Within DFT (r2SCAN), CaCuZn2 in Cmcm is found to have a density of states at the Fermi level of 0.41 per eV per atom.
monoclinic Hg$_2$K$_3$PaSe$_6$ in C2/m, #12 was studied in r2SCAN+rVV10, where its formation enthalpy equals -1.12 eV atom⁻¹.
Within DFT (r2SCAN), hexagonal C$_3$N$_3$Ra$_3$Rh in P6$_3$/m, #176 is found to have an atomic volume of 23.3 A^3/atom.
tetragonal La$_2$Pt$_2$Te in I4/mmm, #139 was studied in r2SCAN+rVV10, where its interband imaginary permittivity ε″ at 0.5 eV equals 1.4, its interband imaginary permittivity ε″ at 0.75 eV equals 9.4, its interband imaginary permittivity ε″ at 1 eV equals 21, its interband imaginary permittivity ε″ at 1.25 eV equals 19, its interband imaginary permittivity ε″ at 1.5 eV equals 15 and its interband imaginary permittivity ε″ at 2 eV equals 14.
Within DFT (r2SCAN), orthorhombic GaSc$_4$Te in Pnma, #62 is found to have a 3d-projected electron count per Sc site in the occupied bands of 1.9, a Sc 3d-band center vs. E$_F$ (occupied states) of -1.27 eV, a 4s-projected electron count per Ga site in the occupied bands of 1.2, a Ga 4s-band center vs. E$_F$ (occupied states) of -6.48 eV, a 4p-projected electron count per Ga site in the occupied bands of 2.9 and a Ga 4p-band center vs. E$_F$ (occupied states) of -1.80 eV.
Within DFT (r2SCAN), orthorhombic Co$_2$ScZn$_{10}$ in Cmcm, #63 is found to have a magnitude of the Co quadrupole coupling constant of 26.8 MHz and a highest Co NQR frequency of 5.29 MHz.
Within DFT (r2SCAN), orthorhombic BFe$_3$ is found to have an electric field gradient V$_{zz}$ at B of 0.41 ×10²¹ V/m², an EFG asymmetry (B) of 0.54, a magnitude of the B quadrupole coupling constant of 0.399 MHz and a highest B NQR frequency of 0.209 MHz.
monoclinic AgAsO$_5$Pd in C2/c, #15 was studied in DFT (r2SCAN), where its shortest As–O bond length equals 1.71 Å, its shortest Pd–O bond length equals 1.98 Å and its shortest Ag–O bond length equals 2.15 Å.